PbBaAs [P2_1/m] by r2SCAN meta-GGA => average Pb-site bond length (2 nearest neighbors) 3.223 Å